Simulation summary

At the r²SCAN+rVV10//PBE0-D3(BJ) level, the gas-phase reaction Mo(CH2CHCH2)4 → Mo(CH2CHCH2)2(CH2CHCH) + CH3CHCH2 (remark: not checked against measurements) shows a reaction enthalpy at 298 K of 152.1 kJ/mol.
At the CCSD(T)//PBE0-D3(BJ) level, the gas-phase reaction Ir(allyl)(cod) + H2 → IrH(cod) + propene (cod: 1,5-cyclooctadiene) (remark: not checked against measurements) shows a reaction enthalpy at 298 K of 120.8 kJ/mol.
At the ωB97M(2)//PBE0-D3(BJ) level, the gas-phase reaction SeH(NEtMe) → SeH(NHMe) + C2H4 (remark: not checked against measurements) shows a reaction enthalpy at 298 K of 89.6 kJ/mol.
At the r²SCAN+rVV10//PBE0-D3(BJ) level, the gas-phase reaction CH3C(O)CHO → CH3CO + HCO (remark: not checked against measurements) shows a reaction enthalpy at 298 K of 282.9 kJ/mol.
According to r²SCAN-D4//PBE0-D3(BJ), the gas-phase reaction ZnF2 + H2O → ZnF(OH) + HF (remark: not checked against measurements) has a reaction enthalpy at 298 K of 24.4 kJ/mol.
According to optB88-vdW//PBE0-D3(BJ), the gas-phase reaction Zn(N(CH3)2)(C2H5) → Zn(N(CH3)2) + C2H5 (remark: not checked against measurements) has a reaction enthalpy at 298 K of 262.9 kJ/mol.
According to ωB97M-V//PBE0-D3(BJ), the gas-phase reaction ScH3 + NH3 → ScH2(NH2) + H2 (remark: not checked against measurements) has a reaction enthalpy at 298 K of -116.0 kJ/mol, a Gibbs energy of reaction at 298 K and 1 bar of -111 kJ/mol, a Gibbs energy of reaction at 500 K and 1 bar of -109 kJ/mol and a Gibbs energy of reaction at 700 K and 1 bar of -108 kJ/mol.
According to PBE0-D3(BJ), the gas-phase reaction SnEt4 + H2S → SnEt3(SH) + C2H6 (remark: not checked against measurements) has a reaction enthalpy at 298 K of -99.5 kJ/mol and a reaction entropy at 298 K and 1 bar of 16 J/(mol K).